[r²SCAN+rVV10] In2GaAs3 [I-4m2], at 300 K: ω at 50% κph accumulation (100 nm grains) = 56 cm⁻¹, ω at 90% κph accumulation (100 nm grains) = 130 cm⁻¹
[r2SCAN] Gd2SnS5 [Pbam], at 600 K: ω at 50% κph accumulation (100 nm grains) = 68 cm⁻¹, ω at 90% κph accumulation (100 nm grains) = 187 cm⁻¹
[r2SCAN] Zr2FePtBi2 [I-42d], at 300 K: ω at 50% κph accumulation (100 nm grains) = 58 cm⁻¹, ω at 90% κph accumulation (100 nm grains) = 128 cm⁻¹
[r2SCAN] spinel Sn3N4, 600 K: ω at 50% κph accumulation (100 nm grains) = 92 cm⁻¹, ω at 90% κph accumulation (100 nm grains) = 232 cm⁻¹